{"compound": "a-InGaZnO₄", "system": "In atom (bonded to 5 O; to 4 O without the defect; 3.84 Å from the defect) at an O vacancy holding two H (charge 0; as two H on metals; the missing O was bonded to 3 In and 1 Zn; nearest metals Zn at 1.9 Å, In at 2.2 Å, In at 2.2 Å, In at 2.3 Å and Zn at 3.0 Å)", "method": "LAK on r²SCAN geometries", "remark": "such values missed their lab check, which had only other elements; a learned potential made the glass; the sign means little, as η is near 1", "¹¹⁵In quadrupole coupling C_Q (eQV_zz/h) [MHz]": -264}